Computed values

Task: estimate the hybrid DFT (HSE06) result for Pb$_3$Sn$_2$SeTe$_4$ (Imm2).
Answer: calculated direct gap E$_g$,dir 0.574 eV

Task: estimate the DFT-PBEsol result for a (110)-oriented film of HfO$_2$ (about 11 Å thick).
Answer: calculated direct gap E$_g$,dir 4.002 eV

Q: What does HSE12 give for the (100) surface of Pb4SnSe5 (C2/m) (18.6 Å film)?
A: The calculated direct gap E$_g$,dir is 0.887 eV.

Task: estimate the hybrid DFT (HSE06) result for Ca$_2$MgSbBi (100) (Cmc2$_1$) (9.4 Å film).
Answer: calculated direct gap E$_g$,dir 0.787 eV

Q: What does hybrid DFT (HSE06) give for BaSr$_5$O$_6$ (010) (C2/m) (16.5 Å film)?
A: The calculated direct gap E$_g$,dir is 2.751 eV.

Q: What does DFT-PBEsol give for thortveitite-type Ca$_2$As$_2$O$_7$?
A: The calculated direct gap E$_g$,dir is 3.641 eV.

Q: What does DFT-PBEsol give for Ga$_2$NP (110) (Pmc2$_1$) (15.2 Å film)?
A: The calculated direct gap E$_g$,dir is 1.019 eV.

Task: estimate the hybrid DFT (HSE06) result for BeZnS$_2$ (010) (Pmn2$_1$) (21.7 Å film).
Answer: calculated direct gap E$_g$,dir 3.976 eV

Task: estimate the hybrid DFT (HSE06) result for Cu$_2$AlBSe$_4$ (I-4).
Answer: calculated direct gap E$_g$,dir 2.644 eV

Q: What does hybrid DFT (HSE06) give for the (010) surface of ZrSnO4 (C2/c) (10.6 Å film)?
A: The calculated direct gap E$_g$,dir is 4.944 eV.

Q: What does DFT (r2SCAN) give for SrGeN$_2$ (110) (I-42d) (6.0 Å film)?
A: The calculated direct gap E$_g$,dir is 1.919 eV.

Task: estimate the r2SCAN+D3(BJ)-ATM result for Ag$_2$CdSiSSe$_3$ (010) (Cm) (4.1 Å film).
Answer: calculated direct gap E$_g$,dir 2.430 eV